A Ga atom (bonded to 4 O; 3.46 Å from the defect) at an O vacancy holding one H (charge -1; as H on metal; the missing O was bonded to 2 In and 1 Ga; nearest metals In at 1.6 Å, In at 2.0 Å, In at 2.9 Å, In at 3.5 Å and Ga at 3.5 Å) in InGaZnO4 (amorphous, low density, 5.24 g/cm³) was studied in HSE06 on r²SCAN geometries (remark: such values missed their lab check; a learned potential made the glass; metals trap two of the electrons, and in HSE06 such forms are almost never as stable as charge +1), where its ⁷¹Ga C_Q equals 16.7 MHz.